Relaxed structures from a DFT study of a regular Si-Si bond near the interface of SiO2 on relaxed Si0.25Ge0.75(001)

They can include metastable forms and reference structures, such as a clean host or a free molecule. Learned potentials proposed many of the starting structures, and made any amorphous part.

A reaction's end (Ge70H7NO72Si66), relaxed in r2SCAN:
216
Lattice="11.2212 0 0 0 11.2212 0 0.0683 0.5976 30.4881" pbc="T T T"
O 10.523 5.498 0.037
O 11.101 0.371 0.344
O 3.445 0.022 0.378
Ge 6.611 1.185 0.519
Si 6.697 6.62 0.49
Ge 1.609 7.414 0.458
Si 4.827 4.946 0.634
O 5.143 9.381 0.675
Si 0.924 1.54 0.847
Si 10.07 10.412 0.831
Si 9.616 4.439 0.88
Si 2.709 0.432 1.831
Ge 2.887 5.827 1.833
Si 5.76 8.376 1.848
Ge 5.648 3.033 1.891
Ge 8.295 0.188 2.036
Ge 0.078 8.67 1.952
Ge 11.027 3.069 2.165
Ge 8.258 5.839 2.158
Ge 4.165 1.662 3.302
Ge 1.452 4.441 3.339
Ge 4.204 7.262 3.342
Ge 1.557 10.052 3.313
Ge 9.818 7.276 3.374
Ge 6.997 9.841 3.363
Ge 9.665 1.607 3.525
Ge 7.009 4.295 3.521
Ge 5.563 0.143 4.693
Ge 11.226 0.154 4.748
Si 2.816 3.034 4.756
Ge 5.539 5.768 4.791
Ge 11.223 5.822 4.76
Si 8.46 8.623 4.815
Si 2.857 8.652 4.773
Si 8.399 3.006 4.951
Ge 1.415 1.619 6.125
Ge 7.037 7.192 6.139
Ge 1.423 7.255 6.138
Ge 6.969 1.551 6.178
Si 4.159 4.385 6.18
Si 9.839 4.411 6.187
Si 4.204 10.011 6.152
Si 9.83 9.993 6.17
Ge 2.82 0.184 7.547
Ge 5.612 8.626 7.532
Ge 8.437 0.162 7.558
Ge 5.565 2.99 7.568
Ge 11.228 3.011 7.558
Ge 2.794 5.802 7.557
Ge 8.436 5.788 7.573
Ge 11.214 8.621 7.579
Ge 4.182 1.599 9.016
Ge 9.822 1.598 8.983
Ge 1.418 4.383 9
Ge 7.034 4.358 8.989
Ge 4.204 7.223 8.969
Ge 9.803 7.216 9.012
Ge 1.433 9.997 9.004
Ge 7.034 9.985 8.988
Si 2.824 3.019 10.399
Si 8.453 2.989 10.381
Ge 5.591 5.778 10.373
Ge 11.196 5.76 10.405
Si 2.84 8.607 10.391
Si 8.41 8.616 10.391
Ge 5.619 11.397 10.405
Ge 11.225 11.4 10.413
Si 9.79 9.982 11.74
Ge 1.446 1.631 11.798
Ge 7.068 1.618 11.79
Si 9.805 4.344 11.779
Si 4.197 4.388 11.767
Ge 1.437 7.175 11.757
Ge 7.01 7.204 11.766
Si 4.223 9.98 11.759
Ge 8.405 5.742 13.139
Ge 11.167 8.564 13.086
Ge 11.228 3.025 13.22
Ge 5.641 3.073 13.161
Ge 2.814 5.734 13.207
Ge 5.572 8.588 13.191
Ge 2.892 11.406 13.153
Ge 8.47 11.384 13.186
Ge 1.38 9.974 14.42
Ge 9.825 7.1 14.546
Ge 4.33 1.623 14.583
Ge 9.834 1.615 14.638
Ge 4.133 7.199 14.642
Ge 7.075 9.931 14.578
Ge 1.439 4.354 14.73
Ge 6.987 4.477 14.684
Si 8.501 8.536 15.926
Si 2.655 8.609 15.917
Si 8.421 3.037 15.986
Ge 0.076 11.361 15.961
Ge 5.752 11.378 15.999
Si 2.875 2.886 16.056
Ge 11.231 5.83 16.131
Ge 5.561 5.933 16.155
Ge 3.765 10.38 17.034
Si 2.035 0.871 17.137
Si 10.305 9.514 17.103
Si 7.224 1.555 17.337
Si 0.83 7.842 17.254
Si 4.27 4.302 17.396
Si 7.066 7.4 17.438
Ge 9.897 4.223 17.491
H 10.92 3.179 17.966
O 8.442 0.914 18.276
O 7.751 6.301 18.418
Si 5.559 2.666 18.541
O 3.325 5.073 18.543
O 6.5 8.572 18.462
H 3.968 10.02 18.503
O 9.88 9.925 18.647
O 1.864 0.813 18.801
O 1.028 7.71 18.903
O 4.372 1.613 18.984
Si 8.892 5.514 19.246
Si 9.021 11.089 19.369
Si 2.941 1.584 19.736
O 0.914 5.225 19.676
Si 2.399 4.622 19.796
O 9.963 6.609 19.808
O 2.29 3.039 19.894
O 6.245 3.17 19.921
Si 0.346 6.713 19.981
Si 6.671 9.181 19.955
O 7.71 10.413 20.046
O 10.005 0.602 20.453
O 8.167 4.829 20.537
O 5.226 9.695 20.512
Si 6.719 4.26 20.994
O 5.593 5.42 21.038
O 7.188 8.03 20.993
O 3.213 0.978 21.195
O 2.994 5.118 21.207
O 3.988 7.503 21.276
O 0.717 7.179 21.481
Si 4.245 5.972 21.721
Si 4.444 8.979 21.747
Si 10.588 11.441 21.926
O 10.09 9.922 22.147
O 3.151 9.81 22.222
O 0.975 11.441 22.199
O 6.828 3.484 22.397
Si 2.585 11.327 22.388
Si 6.979 7.988 22.601
O 5.568 8.755 22.926
O 9.909 1.202 23.008
O 6.968 6.456 23.109
Si 0.562 6.906 23.062
O 4.274 5.834 23.336
O 11.1 5.472 23.356
O 8.178 8.682 23.393
Si 9.707 9.133 23.493
O 10.786 7.978 23.726
O 3.134 0.62 23.826
O 1.985 7.012 23.814
Si 6.585 3.048 23.926
O 5.203 2.242 24.13
Si 9.339 1.946 24.317
O 7.728 1.986 24.341
O 9.851 3.453 24.263
Si 3.238 6.273 24.504
Si 10.19 4.972 24.596
Si 7.248 5.924 24.618
O 6.636 4.429 24.798
O 8.849 5.854 24.801
O 9.752 10.077 24.77
Si 4.094 1.358 24.905
O 2.773 4.958 25.306
O 3.967 7.299 25.52
O 6.602 7.029 25.63
O 9.834 1.239 25.692
O 3.168 2.392 25.723
O 11.026 5.055 25.967
Si 10.267 10.936 25.994
O 4.769 11.551 25.991
O 0.658 10.844 26.146
Si 3.219 3.854 26.391
Si 5.277 7.54 26.436
O 5.269 9.108 26.91
O 4.676 4.197 26.984
Si 4.522 10.531 27.244
O 9.61 10.312 27.344
O 2.922 10.336 27.376
Si 10.751 4.973 27.549
Si 1.476 11.01 27.538
O 2.25 3.848 27.66
O 5.259 6.638 27.782
O 1.495 1.344 27.923
O 9.207 5.335 27.875
O 11.013 3.462 28.107
Si 5.329 5.054 28.183
O 0.52 6.077 28.221
O 6.817 4.411 28.307
Si 1.26 2.85 28.434
Si 10.32 9.757 28.689
O 0.659 10.201 28.682
O 5.03 11.058 28.72
O 10.279 8.151 28.853
H 7.703 8.374 28.914
Si 8.104 5.071 29.032
H 6.215 9.027 29.152
Si 0.123 7.046 29.466
O 4.554 4.958 29.598
N 7.079 8.761 29.613
H 7.358 2.207 29.711
O 7.547 6.426 29.677
O 9.501 10.412 29.919
O 1.562 2.908 30.009
H 7.505 9.607 29.982
O 8.795 4.208 30.235
H 2.679 9.015 30.373
Si 4.99 11.371 30.36

A reaction's end (Ge70H7NO72Si66), relaxed in r2SCAN:
216
Lattice="11.2212 0 0 0 11.2212 0 0.0683 0.5976 30.4881" pbc="T T T"
O 10.675 5.523 0.084
O 3.477 0.201 0.307
O 11.079 0.371 0.362
Si 6.765 6.952 0.395
Ge 6.686 1.192 0.503
Ge 1.656 7.468 0.486
Si 4.555 4.6 0.739
Si 0.892 1.56 0.829
Si 10.065 10.392 0.844
Si 9.639 4.556 0.89
H 5.79 5.525 0.936
O 5.057 9.626 0.941
Si 2.717 0.472 1.783
Ge 2.863 5.868 1.901
Si 5.894 8.583 1.921
Ge 5.649 2.883 1.962
Ge 0.087 8.676 1.977
Ge 8.337 0.217 2.057
Ge 11.007 3.102 2.146
Ge 8.244 5.925 2.135
Ge 4.317 7.29 3.32
Ge 1.589 10.07 3.288
Ge 4.145 1.6 3.363
Ge 1.43 4.449 3.365
Ge 9.824 7.292 3.405
Ge 9.694 1.639 3.538
Ge 7.018 4.322 3.474
Ge 7.079 9.941 3.48
Ge 0.038 0.173 4.743
Si 2.901 8.662 4.742
Ge 5.568 0.155 4.776
Si 2.823 3.046 4.768
Ge 5.573 5.772 4.794
Ge 11.222 5.833 4.79
Si 8.397 3.034 4.934
Si 8.509 8.645 4.869
Ge 1.43 1.63 6.14
Ge 1.455 7.273 6.127
Ge 6.987 1.59 6.2
Si 4.179 4.398 6.183
Si 9.835 4.42 6.2
Ge 7.059 7.201 6.155
Si 4.212 9.996 6.183
Si 9.877 10.021 6.196
Ge 2.832 0.187 7.561
Ge 8.457 0.184 7.566
Ge 5.578 3.013 7.587
Ge 11.231 3.017 7.564
Ge 2.812 5.814 7.556
Ge 8.449 5.798 7.592
Ge 0.032 8.634 7.587
Ge 5.626 8.62 7.553
Ge 4.198 1.606 9.022
Ge 9.837 1.607 9.001
Ge 1.43 4.393 8.996
Ge 7.046 4.372 9.008
Ge 4.217 7.221 8.985
Ge 9.827 7.227 9.014
Ge 1.454 10.005 9.025
Ge 7.052 9.995 8.989
Si 2.832 3.024 10.399
Si 8.465 2.995 10.393
Ge 5.6 5.781 10.392
Ge 11.211 5.765 10.407
Si 2.857 8.609 10.404
Si 8.428 8.623 10.391
Ge 5.635 11.401 10.409
Ge 11.237 11.403 10.426
Si 9.801 9.984 11.747
Ge 1.459 1.637 11.802
Ge 7.08 1.618 11.797
Si 4.204 4.386 11.774
Si 9.819 4.351 11.784
Ge 1.448 7.176 11.764
Ge 7.025 7.211 11.77
Si 4.241 9.982 11.764
Ge 8.417 5.745 13.142
Ge 11.177 8.563 13.09
Ge 11.238 3.026 13.224
Ge 5.649 3.069 13.164
Ge 2.819 5.73 13.211
Ge 5.586 8.589 13.196
Ge 2.904 11.406 13.151
Ge 8.479 11.381 13.193
Ge 1.391 9.975 14.418
Ge 4.341 1.614 14.584
Ge 9.842 1.613 14.639
Ge 9.834 7.1 14.551
Ge 4.141 7.196 14.637
Ge 7.086 9.926 14.587
Ge 1.448 4.35 14.736
Ge 6.997 4.474 14.68
Si 8.51 8.529 15.937
Si 2.664 8.606 15.912
Si 8.423 3.029 15.985
Ge 0.084 11.358 15.96
Ge 5.76 11.37 16.003
Si 2.885 2.872 16.052
Ge 11.236 5.824 16.133
Ge 5.563 5.924 16.145
Ge 3.773 10.372 17.035
Si 2.042 0.86 17.14
Si 10.312 9.518 17.108
Si 0.836 7.841 17.244
Si 7.225 1.55 17.341
Si 4.274 4.291 17.384
Si 7.063 7.385 17.433
Ge 9.897 4.213 17.487
H 10.918 3.167 17.962
O 8.44 0.913 18.288
O 7.724 6.266 18.407
Si 5.559 2.657 18.546
O 3.295 5.073 18.493
O 6.503 8.557 18.458
H 3.975 10.009 18.503
O 9.902 9.941 18.652
O 1.87 0.795 18.802
O 1.032 7.706 18.892
O 4.373 1.607 18.996
Si 8.879 5.499 19.236
Si 9.025 11.089 19.38
O 0.884 5.213 19.633
Si 2.935 1.582 19.738
Si 2.375 4.62 19.748
O 9.944 6.617 19.765
O 2.278 3.037 19.86
O 6.269 3.143 19.921
Si 0.327 6.704 19.949
Si 6.673 9.166 19.951
O 7.718 10.392 20.043
O 9.99 0.606 20.477
O 8.17 4.823 20.54
O 5.228 9.691 20.498
Si 6.72 4.249 20.988
O 5.585 5.403 20.99
O 7.178 8.011 20.991
O 2.974 5.132 21.145
O 3.193 0.996 21.209
O 3.997 7.499 21.27
O 0.681 7.155 21.454
Si 4.238 5.956 21.675
Si 4.444 8.98 21.735
Si 10.575 11.448 21.952
O 3.142 9.806 22.193
O 10.068 9.932 22.173
O 0.964 11.433 22.21
O 6.81 3.491 22.402
Si 2.575 11.319 22.391
Si 6.965 7.977 22.599
O 5.568 8.772 22.915
O 9.917 1.221 23.039
Si 0.503 6.853 23.025
O 6.914 6.448 23.117
O 10.971 5.448 23.291
O 4.254 5.761 23.281
O 8.176 8.643 23.391
Si 9.698 9.113 23.503
O 10.787 7.962 23.712
O 3.132 0.581 23.835
O 1.924 6.859 23.771
Si 6.56 3.038 23.927
O 5.2 2.196 24.122
O 7.728 2.008 24.347
Si 9.337 1.937 24.363
O 9.885 3.432 24.395
Si 3.241 6.247 24.448
Si 10.149 4.986 24.606
Si 7.184 5.91 24.628
O 6.561 4.418 24.805
O 8.78 5.819 24.816
O 9.73 10.033 24.795
Si 4.09 1.326 24.913
O 3.934 7.434 25.297
O 2.946 4.988 25.398
O 6.536 7.007 25.648
O 9.794 1.19 25.724
O 3.156 2.379 25.701
O 11.04 5.206 25.931
Si 10.239 10.891 26.023
O 4.758 11.545 26.024
O 0.633 10.803 26.168
Si 5.162 7.561 26.334
Si 3.282 3.803 26.432
O 5.181 9.089 26.893
O 4.742 3.976 27.116
Si 4.505 10.529 27.284
O 9.582 10.281 27.372
O 2.897 10.395 27.441
Si 10.784 5.098 27.519
O 4.897 6.548 27.578
Si 1.432 11.036 27.563
O 2.253 3.85 27.652
O 1.392 1.387 27.88
O 9.265 5.553 27.858
O 10.983 3.565 28.044
Si 5.242 5.075 28.185
O 0.617 6.116 28.227
Si 1.201 2.895 28.397
O 6.819 4.838 28.387
Si 10.291 9.749 28.724
O 0.62 10.258 28.728
O 5.038 11.045 28.754
H 5.422 7.639 28.93
O 10.364 8.15 28.87
Si 8.158 5.471 29.032
Si 0.22 7.08 29.476
O 4.479 4.958 29.612
O 7.802 6.924 29.653
H 7.435 2.388 29.769
N 5.594 8.056 29.827
O 1.48 2.939 29.978
O 9.469 10.375 29.963
H 4.823 8.626 30.124
O 8.732 4.496 30.211
Si 5.021 11.449 30.362
H 2.726 9.11 30.478

A reaction's end (Ge70H7NO72Si66), relaxed in r2SCAN:
216
Lattice="11.2212 0 0 0 11.2212 0 0.0683 0.5976 30.4881" pbc="T T T"
H 2.692 8.409 0.101
O 10.477 5.87 0.167
O 11.087 0.294 0.348
O 3.558 11.159 0.423
Ge 6.673 1.188 0.499
O 5.354 9.326 0.473
Ge 1.635 7.397 0.584
Si 4.753 4.853 0.737
Si 6.66 6.397 0.719
Si 0.915 1.488 0.757
Si 10.075 10.316 0.834
Si 9.684 4.656 0.877
Si 5.872 8.387 1.72
Si 2.725 0.407 1.792
Ge 5.655 2.953 1.916
Ge 8.339 0.179 2.014
Ge 11.061 3.103 2.048
Ge 2.902 5.826 1.953
Ge 0.091 8.645 2.025
Ge 8.281 5.777 2.338
Ge 4.151 1.619 3.313
Ge 4.307 7.289 3.316
Ge 7.038 9.835 3.328
Ge 1.576 10.059 3.325
Ge 1.452 4.4 3.362
Ge 9.715 1.638 3.462
Ge 9.833 7.285 3.454
Ge 6.992 4.209 3.588
Ge 5.57 0.102 4.681
Ge 0.027 0.18 4.733
Si 2.828 3.011 4.773
Ge 0.015 5.79 4.788
Ge 5.568 5.764 4.811
Si 8.463 8.636 4.846
Si 2.912 8.653 4.755
Si 8.435 2.951 4.965
Ge 1.43 1.608 6.145
Ge 1.466 7.24 6.12
Ge 6.993 1.503 6.176
Si 4.172 4.378 6.184
Si 9.849 4.386 6.205
Ge 7.059 7.184 6.162
Si 4.227 9.993 6.167
Si 9.852 10.014 6.167
Ge 2.84 0.171 7.554
Ge 0.023 2.998 7.576
Ge 5.592 2.974 7.552
Ge 2.813 5.79 7.566
Ge 8.458 5.776 7.585
Ge 0.024 8.618 7.553
Ge 5.627 8.61 7.55
Ge 8.456 11.366 7.58
Ge 4.205 1.594 9.013
Ge 9.836 1.589 8.998
Ge 7.048 4.345 8.989
Ge 1.433 4.377 9.008
Ge 4.218 7.21 8.981
Ge 9.833 7.214 9.003
Ge 1.45 9.984 9.004
Ge 7.052 9.968 9.003
Si 2.843 3.01 10.399
Si 8.468 2.983 10.388
Ge 5.607 5.764 10.378
Ge 11.213 5.757 10.406
Si 2.853 8.597 10.397
Si 8.434 8.601 10.394
Ge 5.636 11.39 10.407
Ge 11.241 11.387 10.416
Si 9.806 9.972 11.743
Ge 1.463 1.623 11.796
Ge 7.082 1.611 11.792
Si 9.82 4.342 11.782
Si 4.212 4.379 11.77
Ge 1.451 7.168 11.762
Ge 7.029 7.192 11.768
Si 4.237 9.974 11.76
Ge 8.421 5.736 13.146
Ge 11.181 8.555 13.09
Ge 11.244 3.02 13.218
Ge 5.655 3.065 13.163
Ge 2.826 5.727 13.207
Ge 5.589 8.582 13.189
Ge 2.905 11.398 13.153
Ge 8.484 11.377 13.185
Ge 1.392 9.967 14.42
Ge 4.341 1.617 14.581
Ge 9.844 1.611 14.634
Ge 9.837 7.099 14.553
Ge 4.143 7.196 14.636
Ge 7.087 9.929 14.58
Ge 1.452 4.351 14.731
Ge 6.999 4.469 14.685
Si 8.514 8.537 15.931
Si 2.666 8.604 15.918
Si 8.432 3.029 15.987
Ge 0.085 11.357 15.955
Ge 5.76 11.375 15.998
Si 2.889 2.882 16.052
Ge 11.245 5.829 16.134
Ge 5.568 5.929 16.145
Ge 3.773 10.378 17.031
Si 2.043 0.868 17.125
Si 10.316 9.519 17.111
Si 7.223 1.557 17.339
Si 0.841 7.843 17.259
Si 4.275 4.308 17.391
Si 7.067 7.397 17.425
Ge 9.908 4.22 17.486
H 10.927 3.177 17.972
O 8.426 0.905 18.287
O 7.746 6.291 18.4
Si 5.563 2.674 18.547
O 3.305 5.088 18.514
O 6.496 8.563 18.452
H 3.971 10.023 18.501
O 9.901 9.942 18.655
O 1.865 0.81 18.788
O 1.036 7.716 18.911
O 4.372 1.619 18.97
Si 8.894 5.516 19.229
Si 9.018 11.087 19.378
Si 2.938 1.593 19.717
O 0.898 5.231 19.67
Si 2.387 4.63 19.769
O 9.954 6.625 19.786
O 2.282 3.047 19.86
O 6.246 3.154 19.941
Si 6.663 9.164 19.948
Si 0.336 6.719 19.979
O 7.721 10.379 20.052
O 9.98 0.624 20.464
O 8.171 4.835 20.521
O 5.221 9.699 20.494
Si 6.731 4.26 20.994
O 5.594 5.411 21.035
O 7.145 7.997 20.988
O 3.209 0.996 21.179
O 2.99 5.124 21.175
O 3.989 7.507 21.266
O 0.683 7.176 21.487
Si 4.24 5.971 21.699
Si 4.433 8.991 21.729
Si 10.577 11.48 21.936
O 3.137 9.823 22.195
O 10.058 9.972 22.175
O 0.967 11.453 22.174
O 6.886 3.513 22.407
Si 2.575 11.341 22.365
Si 6.942 7.978 22.597
O 5.551 8.782 22.916
O 9.945 1.271 23.021
Si 0.546 6.941 23.075
O 6.884 6.466 23.156
O 4.241 5.821 23.312
O 11.102 5.513 23.426
O 8.168 8.644 23.359
Si 9.671 9.151 23.497
O 10.787 8.029 23.735
O 3.119 0.642 23.8
O 1.979 7.065 23.804
Si 6.611 3.055 23.925
O 5.25 2.203 24.057
O 7.785 2.045 24.377
Si 9.396 1.977 24.364
O 9.952 3.47 24.402
Si 3.247 6.336 24.477
Si 10.19 5.023 24.668
Si 7.2 5.92 24.653
O 6.581 4.424 24.819
O 8.802 5.842 24.782
O 9.629 10.073 24.788
Si 4.101 1.392 24.851
O 2.796 5.078 25.369
O 3.988 7.416 25.424
O 3.204 2.485 25.619
O 9.884 1.215 25.706
O 6.58 6.989 25.718
Si 10.237 10.892 25.999
O 4.741 11.596 25.957
O 10.964 5.224 26.07
O 0.631 10.687 26.089
Si 3.186 3.891 26.387
Si 5.244 7.598 26.432
O 5.276 9.164 26.87
H 1.44 7.484 27.041
O 4.598 4.189 27.113
Si 4.532 10.578 27.211
O 2.924 10.334 27.349
O 9.6 10.322 27.371
O 2.095 3.836 27.549
Si 1.452 10.984 27.462
Si 10.587 4.899 27.614
O 1.443 1.339 27.701
O 5.008 6.708 27.769
O 10.821 3.31 27.94
O 9.073 5.436 27.851
N 1.818 7.561 27.981
H 2.531 6.843 28.067
H 2.285 8.459 28.056
Si 1.112 2.8 28.285
Si 5.176 5.161 28.262
O 6.702 4.693 28.485
O 0.384 5.661 28.581
O 5.023 11.173 28.649
O 10.462 8.094 28.658
Si 10.343 9.695 28.669
O 0.666 10.249 28.669
Si 8.023 5.407 29.083
Si 0.309 7.071 29.412
H 7.438 2.333 29.747
O 4.377 5.061 29.665
O 7.504 6.833 29.713
O 1.452 2.801 29.854
O 9.542 10.231 29.959
O 8.748 4.533 30.253
Si 5.087 11.364 30.29

A reaction's end (Ge70H7NO72Si66), relaxed in r2SCAN:
216
Lattice="11.2212 0 0 0 11.2212 0 0.0683 0.5976 30.4881" pbc="T T T"
O 10.845 5.544 0.133
Ge 2.192 7.42 0.115
O 11.109 0.328 0.413
O 3.589 11.206 0.409
Ge 6.686 1.22 0.489
H 2.39 8.884 0.482
O 5.385 9.388 0.496
Si 4.506 4.628 0.707
Si 0.964 1.482 0.831
Si 7.049 6.668 0.775
Si 9.812 4.557 0.909
H 5.764 5.668 0.901
Si 10.067 10.36 0.903
Si 2.748 0.363 1.812
Si 5.884 8.478 1.764
Ge 5.64 2.917 1.929
Ge 2.787 5.851 1.889
Ge 0.041 8.508 1.853
Ge 8.324 0.231 2.032
Ge 11.082 3.031 2.153
Ge 8.49 5.792 2.371
Ge 1.493 9.967 3.224
Ge 4.13 1.61 3.343
Ge 4.294 7.259 3.25
Ge 1.411 4.447 3.4
Ge 7.04 9.899 3.376
Ge 9.691 1.618 3.531
Ge 7.013 4.255 3.515
Ge 9.864 7.412 3.53
Ge 0.035 0.135 4.713
Ge 5.551 0.127 4.722
Si 2.881 8.649 4.695
Si 2.81 3.036 4.777
Ge 5.577 5.78 4.77
Ge 11.213 5.846 4.83
Si 8.414 8.656 4.904
Si 8.41 2.99 4.963
Ge 1.403 1.608 6.128
Ge 1.483 7.255 6.134
Si 4.186 9.985 6.146
Ge 6.983 1.536 6.189
Si 4.18 4.393 6.166
Si 9.824 4.416 6.213
Ge 7.012 7.203 6.186
Si 9.847 10.022 6.183
Ge 2.817 0.178 7.542
Ge 8.454 0.169 7.582
Ge 5.579 2.992 7.561
Ge 11.222 3.006 7.564
Ge 2.824 5.8 7.566
Ge 8.431 5.797 7.595
Ge 0.022 8.626 7.562
Ge 5.579 8.622 7.56
Ge 4.188 1.597 9.003
Ge 9.826 1.607 9.006
Ge 1.425 4.381 8.991
Ge 7.033 4.359 8.999
Ge 4.199 7.219 9.002
Ge 9.823 7.224 9.004
Ge 1.437 9.999 9.011
Ge 7.035 9.982 8.987
Si 2.828 3.014 10.391
Si 8.455 2.996 10.394
Ge 5.595 5.776 10.389
Ge 11.205 5.76 10.398
Si 2.834 8.608 10.406
Si 8.419 8.616 10.385
Ge 5.623 11.399 10.4
Ge 11.229 11.399 10.421
Si 9.79 9.982 11.74
Ge 1.454 1.631 11.798
Ge 7.068 1.617 11.79
Si 4.195 4.382 11.767
Si 9.812 4.351 11.781
Ge 1.433 7.173 11.763
Ge 7.022 7.204 11.768
Si 4.228 9.982 11.759
Ge 8.414 5.746 13.144
Ge 11.163 8.562 13.087
Ge 11.233 3.027 13.218
Ge 5.641 3.069 13.159
Ge 2.812 5.731 13.204
Ge 5.579 8.589 13.189
Ge 2.897 11.404 13.153
Ge 8.47 11.383 13.184
Ge 1.38 9.97 14.415
Ge 4.335 1.618 14.582
Ge 9.835 1.614 14.631
Ge 9.827 7.106 14.554
Ge 4.133 7.197 14.633
Ge 7.08 9.932 14.58
Ge 1.442 4.355 14.73
Ge 6.99 4.473 14.675
Si 8.506 8.542 15.933
Si 2.655 8.605 15.912
Si 2.878 2.881 16.047
Si 8.421 3.032 15.979
Ge 0.074 11.358 15.952
Ge 5.756 11.376 16.001
Ge 11.234 5.832 16.132
Ge 5.561 5.929 16.139
Ge 3.765 10.377 17.025
Si 2.034 0.865 17.122
Si 10.308 9.525 17.117
Si 7.225 1.558 17.34
Si 0.831 7.844 17.257
Si 4.271 4.3 17.38
Si 7.058 7.398 17.421
Ge 9.895 4.22 17.478
H 10.913 3.175 17.959
O 8.437 0.925 18.293
O 7.739 6.297 18.4
O 6.482 8.57 18.438
Si 5.554 2.664 18.537
O 3.305 5.079 18.503
H 3.96 10.018 18.494
O 9.898 9.955 18.66
O 1.859 0.799 18.784
O 1.029 7.705 18.906
O 4.368 1.603 18.959
Si 8.882 5.511 19.225
Si 9.013 11.099 19.387
O 0.892 5.208 19.633
Si 2.936 1.577 19.713
Si 2.382 4.616 19.753
O 9.951 6.609 19.784
O 2.286 3.033 19.853
O 6.231 3.149 19.93
Si 6.653 9.173 19.934
Si 0.335 6.694 19.964
O 7.701 10.396 20.035
O 9.963 0.616 20.497
O 8.157 4.823 20.513
O 5.21 9.693 20.488
Si 6.709 4.263 20.978
O 5.581 5.423 20.991
O 7.161 8.009 20.962
O 3.209 0.979 21.174
O 2.977 5.118 21.158
O 3.967 7.503 21.255
O 0.702 7.123 21.474
Si 4.229 5.966 21.676
Si 4.428 8.979 21.725
Si 10.573 11.462 21.964
O 3.134 9.811 22.198
O 10.1 9.937 22.187
O 0.966 11.467 22.185
O 6.828 3.518 22.395
Si 2.573 11.331 22.366
Si 6.961 7.976 22.571
O 5.557 8.754 22.898
Si 0.521 6.835 23.048
O 9.921 1.222 23.069
O 6.945 6.448 23.092
O 11.019 5.417 23.333
O 4.261 5.796 23.284
O 8.171 8.661 23.346
Si 9.698 9.1 23.496
O 10.768 7.931 23.703
O 3.123 0.624 23.8
O 1.935 6.878 23.816
Si 6.567 3.073 23.918
O 5.205 2.229 24.089
Si 9.347 1.935 24.4
O 7.741 2.061 24.356
O 9.958 3.406 24.49
Si 3.261 6.252 24.474
Si 10.182 4.975 24.646
Si 7.206 5.927 24.607
O 6.548 4.452 24.797
O 8.797 5.791 24.806
O 9.708 9.988 24.809
Si 4.104 1.34 24.872
O 2.974 4.969 25.398
O 3.965 7.406 25.36
O 6.59 7.058 25.61
O 3.193 2.363 25.724
O 9.745 1.143 25.752
O 4.795 11.514 25.921
O 11.042 5.263 25.98
Si 10.22 10.848 26.034
O 0.619 10.788 26.14
Si 3.32 3.794 26.442
Si 5.228 7.564 26.355
O 5.197 9.094 26.914
O 4.791 3.963 27.108
Si 4.517 10.556 27.215
O 9.599 10.222 27.389
O 2.907 10.468 27.386
Si 1.424 11.069 27.522
Si 10.818 5.198 27.574
O 5.068 6.524 27.59
O 2.292 3.852 27.666
O 1.319 1.427 27.808
O 9.308 5.694 27.939
O 11.013 3.669 28.12
Si 5.344 5.038 28.174
O 0.672 6.213 28.241
Si 1.209 2.917 28.4
O 6.918 4.772 28.383
O 5.066 11.146 28.643
O 0.649 10.287 28.711
Si 10.319 9.78 28.771
H 3.863 7.213 28.903
O 10.404 8.189 29.012
Si 8.176 5.51 29.071
Si 0.34 7.161 29.536
O 4.571 4.89 29.596
H 4.415 8.59 29.582
O 7.6 6.922 29.717
H 7.453 2.422 29.766
N 3.919 7.728 29.766
O 1.539 2.863 29.972
O 9.472 10.448 29.964
O 8.799 4.602 30.268
Si 5.113 11.41 30.272
